DFT results

When Sn diffusion in bulk hcp Ru is calculated with RPBE (remark: the same calculation in r2SCAN missed its lab check), the energy of the substitutional Sn above the most stable state of Sn there is 0.00 eV and the energy of the pair of substitutional Sn and a vacancy on Ru sites above the most stable state of Sn there is 2.10 eV.